With PET-OMat-S (machine-learned potential), we obtain for SiGeO4 [Pmma] (2/2 SL) a volume per atom of 19 A^3/atom.
Calculations on CoNiSi4 [P4/nmm] (2/2 SL) with PBE yield a volume per atom of 13 A^3/atom.
With MACE-MPA-0 (machine-learned potential), we obtain for Ba2F2IBr [P2_1/m] (2/2 SL) a volume per atom of 28 A^3/atom.
Calculations on HfTiO4 (hafnium titanate) [Pmma] (2/2 SL) with PBEsol yield a volume per atom of 13 A^3/atom.
With optB88-vdW, we obtain for Ba2AgAuBi2 [P-6m2] (1 + 1 superlattice) a volume per atom of 33 A^3/atom.
Calculations on BaSrTaSnO6 [P4/mmm] (2/2 SL) with r²SCAN yield a volume per atom of 14 A^3/atom.
Calculations on AlGaN2 [Pca2_1] (2/2 SL) with PBE yield a volume per atom of 11 A^3/atom.
With SevenNet-l3i5 (machine-learned potential), we obtain for CuNi2Ge2 [Pmma] a volume per atom of 13 A^3/atom.
With MACE-MPA-0 (machine-learned potential), we obtain for BaSrCd4As4 [P-3m1] (1/1 SL) a volume per atom of 27 A^3/atom.
With SevenNet-l3i5 (machine-learned potential), we obtain for Co4NiPtCu2 [P2/m] (1/1 SL) a volume per atom of 12 A^3/atom.
With PBEsol, we obtain for Y2HfTiC8 [Pmmm] (1/1 SL) a volume per atom of 10 A^3/atom.
With PBEsol, we obtain for HfZrCN [Pm] (2/2 SL) a volume per atom of 12 A^3/atom.